{"compound": "Cu2Mn", "space_group": "Pmma, #51", "method": "DFT (r2SCAN)", "enthalpy of formation [eV per atom]": -0.03}
{"compound": "Nb2TaMnS6", "space_group": "P63/mcm, #193", "method": "r2SCAN+rVV10", "crystal density [g/cm³]": 5.62, "E_hull (compound itself excluded from the hull) [meV/atom]": 0, "cohesive energy per atom [eV per atom]": 5.71, "N(E_F) [per eV per atom]": 0.31}